First-principles data

tetragonal Ni9Al2Si (P4/mmm) (at 1.5 GPa) was studied in TM, where its volume equals 10.6 Å³ per atom.
Within PBEsol, hexagonal Pd2Ge (P6_3/mmc) (on the lattice of Pd2Sn) is found to have a density of states within about 0.2 eV of the Fermi level of 0.636 states/eV per atom.